Calculations on a Mo(100)/WSi2(001) junction, lattice match 2 with r2SCAN+rVV10 yield a work of separation of 5.74 J/m², a shortest distance across of 2.67 Å and a contact potential of -0.690 eV. Calculations on a Re(0001)/NiSi(111) junction with r2SCAN+rVV10 yield a work of separation of 4.80 J/m², a shortest distance across of 2.37 Å and a contact potential of 0.0998 eV. Calculations on Fm-3m MgO(100) on F-43m ZnSe(110) with r2SCAN+rVV10 yield a work of separation of 0.281 J/m², a shortest distance across of 2.95 Å and an interface dipole of -0.0435 eV. Calculations on I-42m Cu2ZnGeS4(110) on P-4m2 HgCdTe2(112) [zincblende (110)] with r2SCAN+rVV10 yield a work of separation of 0.373 J/m², a shortest distance across of 2.52 Å and an interface dipole of 0.686 eV. With r2SCAN+rVV10, we obtain for a RbHgF3(110)/MgAl2C2(10-11) junction a work of separation of 2.31 J/m², a shortest distance across of 1.72 Å and an interface dipole of 1.19 eV. Calculations on Fm-3m Ir(100) on Fm-3m TiN(100) with r2SCAN+rVV10 yield a work of separation of 3.24 J/m², a shortest distance across of 2.05 Å and a contact potential of 2.95 eV. With r2SCAN+rVV10, we obtain for a MgO(100)/Mg3NF3(100) junction a work of separation of 2.10 J/m², a shortest distance across of 2.11 Å and an interface dipole of -0.827 eV. With r2SCAN+rVV10, we obtain for a ZrS2(0001)/AlNbO4(20-1) junction, lattice match 2 a work of separation of 0.186 J/m², a shortest distance across of 2.81 Å and an interface dipole of -0.157 eV. Calculations on an YPO4(100)/ZrSiO4(100) junction with r2SCAN+rVV10 yield a work of separation of 2.15 J/m², a shortest distance across of 2.22 Å and an interface dipole of -0.161 eV. Calculations on a MgB4(001)/MgSiAs2(110) junction with r2SCAN+rVV10 yield a work of separation of 1.85 J/m², a shortest distance across of 2.05 Å and an interface dipole of -0.0603 eV. With r2SCAN+rVV10, we obtain for Fm-3m BaF2(111) on P63/mmc BaAgSb(0001) a work of separation of 0.295 J/m², a shortest distance across of 2.67 Å and an interface dipole of 0.161 eV. Calculations on a BaS(100)/SrSe(100) junction with r2SCAN+rVV10 yield a work of separation of 0.958 J/m², a shortest distance across of 3.11 Å and an interface dipole of -0.607 eV. With r2SCAN+rVV10, we obtain for a Ta(110)/BAs(110) junction (remark: this method failed a lab check: work of separation) a work of separation of 4.09 J/m². With r2SCAN+rVV10, we obtain for a NaF(100)/K2PdCl4(111) junction, lattice match 2 a work of separation of 0.139 J/m², a shortest distance across of 2.59 Å and an interface dipole of -0.809 eV. Calculations on a LiF(100)/ZnSe(100) junction with r2SCAN+rVV10 yield a work of separation of 0.387 J/m², a shortest distance across of 2.19 Å and an interface dipole of -1.38 eV. Calculations on I41/a CaWO4(001) on C2/c Y2MoO6(010) with r2SCAN+rVV10 yield a work of separation of 1.84 J/m², a shortest distance across of 2.23 Å and an interface dipole of 0.0595 eV. Calculations on P42/nmc HfO2(100) on P63mc GaN(11-20) with r2SCAN+rVV10 yield a work of separation of 1.55 J/m², a shortest distance across of 1.90 Å and an interface dipole of -1.52 eV. With r2SCAN+rVV10, we obtain for a SrTiO3(100)/Cu2HgGeS4(001) junction a work of separation of 0.867 J/m², a shortest distance across of 1.93 Å and an interface dipole of 0.123 eV. With r2SCAN+rVV10, we obtain for a TaS2(0001)/WP2(010) junction, lattice match 3 a work of separation of 0.420 J/m², a shortest distance across of 2.84 Å and a contact potential of 1.09 eV. With r2SCAN+rVV10, we obtain for an OsP2(010)/MgTi2O5(001) junction a work of separation of 0.918 J/m², a shortest distance across of 2.60 Å and an interface dipole of 1.55 eV. Calculations on a LaZn(110)/AlSb(110) junction with r2SCAN+rVV10 (remark: this method failed a lab check: work of separation) yield a work of separation of 1.48 J/m². Calculations on a LiI(111)/Cu3PSe4(010) junction with r2SCAN+rVV10 yield a work of separation of 0.338 J/m², a shortest distance across of 2.58 Å and an interface dipole of 0.200 eV. With r2SCAN+rVV10, we obtain for a Pt(111)/TiRe(111) junction, lattice match 2 a work of separation of 5.54 J/m², a shortest distance across of 2.48 Å and a contact potential of 1.97 eV. With r2SCAN+rVV10, we obtain for a PrCd(100)/LiF(100) junction (remark: this method failed a lab check: work of separation) a work of separation of 0.357 J/m². Calculations on a SrRuO3(100)/GdScO3(100) junction with r2SCAN+rVV10 (remark: this method failed a lab check: work of separation) yield a work of separation of 3.19 J/m². With r2SCAN+rVV10, we obtain for a CaTiO3(010)/V2MoO8(010) junction a work of separation of 2.22 J/m², a shortest distance across of 1.93 Å and an interface dipole of -4.55 eV. Calculations on a ScNbO4(11-1)/AgCu2PS4(010) junction with r2SCAN+rVV10 yield a work of separation of 0.601 J/m², a shortest distance across of 2.01 Å and an interface dipole of -0.206 eV. Calculations on a VH2(110)/Li3Sb(111) junction, lattice match 2 with r2SCAN+rVV10 (remark: this method failed a lab check: work of separation) yield a work of separation of 1.27 J/m². With r2SCAN+rVV10, we obtain for a ZnTe(110)/ScPdSb(110) junction a work of separation of 1.53 J/m², a shortest distance across of 2.60 Å and an interface dipole of -0.0225 eV. With r2SCAN+rVV10, we obtain for the Ru(0001)–NbN(001) interface a work of separation of 3.44 J/m², a work of adhesion (at most twice the metal's surface energy) of 3.44 J/m², a contact angle of 86.5 degrees and a spacing of 2.17 Å. With r2SCAN+rVV10, we obtain for an Ag3Sn(100)/Cu(100) junction, lattice match 2 a work of separation of 2.58 J/m², a shortest distance across of 2.60 Å and a contact potential of -0.102 eV. With r2SCAN+rVV10, we obtain for Fm-3m PrH2(110) on Fm-3m SrO(100) (remark: this method failed a lab check: work of separation) a work of separation of 0.812 J/m².